r²SCAN gives AlZrIr₂ (P4/mmm) a DOS at EF of 0.39 per eV per atom.

r²SCAN gives ZnSrGe (P6₃/mmc) a DOS at EF of 0.23 per eV per atom.

r²SCAN gives Cd₂Eu (Imma) a DOS at EF of 0.74 per eV per atom.

r²SCAN predicts that CuPd₅ (C2/m) has a DOS at EF of 1.17 per eV per atom.

r²SCAN predicts that InCuRhMg (F4̄3m) has a DOS at EF of 0.41 per eV per atom.

r²SCAN predicts that ErB2C2 (P4/mbm) has a DOS at EF of 0.17 per eV per atom.

r²SCAN gives CoCuSe₆ (P1̄) a DOS at EF of 0.12 per eV per atom.

r²SCAN predicts that SnNb5Se8 (C2/m) has a DOS at EF of 0.37 per eV per atom.

r²SCAN predicts that In₂CuLa₆ (P6̄2m) has a DOS at EF of 0.91 per eV per atom.

r2SCAN+rVV10 gives Bi₂RuLa₅ (Pnma) a DOS at EF of 0.88 per eV per atom.

r²SCAN gives Zn₃V₃C (Fd3̄m) a DOS at EF of 0.32 per eV per atom.

r²SCAN gives Cu₃RhLa₂Ge₄ (P4̄m2) a DOS at EF of 0.54 per eV per atom.